Calculated properties

BaSrPt2As2 in P-3m1, No. 164 by HSE06 (remark: without LO-TO splitting) -> highest optical phonon frequency at Γ 210 cm⁻¹
MgZr3 in I4/mmm, No. 139, +1.5% (001) biaxial strain by EAM (force field) -> frequency of the lowest Γ-point optical mode (negative values denote imaginary frequencies) 134.8 cm⁻¹
Cd2Hg2SeTe3 in P3m1, No. 156 by MACE-MPA-0 (machine-learned potential) -> bulk modulus 35 GPa
KInGe in P-6m2, No. 187 by HSE06 -> theoretical VBM–CBM gap 0.00 eV
NbTaSi2C4 in P3m1, No. 156 by PET-OMAD-S (machine-learned potential) (remark: without LO-TO splitting) -> highest optical phonon frequency at Γ 724 cm⁻¹
SrMg2InGe in I4mm by LDA -> ΔEf -0.45 eV/atom
Bi2Se2IBr in Pm, +1.6% uniaxial strain along [001] by TASK -> theoretical VBM–CBM gap 2.25 eV
BaCa2Bi2 in P-3m1, No. 164 by ωB97X -> theoretical smallest direct gap 5.334 eV
Si2GeSn in Fmm2, No. 42 by GFN1-xTB (tight binding) -> atomic volume 25.9 Å³/atom
D03 Fe3Ge by HSE06 (remark: without LO-TO splitting) -> highest optical phonon frequency at Γ 300 cm⁻¹
NiPt4 in C2/m by r2SCAN -> atomic volume 14.6 Å³/atom
K3Na6As2P in Immm, No. 71, +1.5% (010) biaxial strain by HSE06 -> theoretical smallest direct gap 1.219 eV, strain energy per atom 1.466 meV per atom, mean biaxial stress (tension positive) 0.629 GPa
L12 CrCo3 by r2SCAN -> net magnetic moment μ 1.14 Bohr magnetons per atom
Li2BeGeSe4 in I-4, No. 82 by TM -> ΔEf -0.82 eV/atom
sodium arsenide in Pm-3m, No. 221 by r2SCAN -> hole effective mass (harmonic mean over directions) 1.343 m_0
TiSn2S3Se3 in R3 by HISS -> theoretical VBM–CBM gap 1.04 eV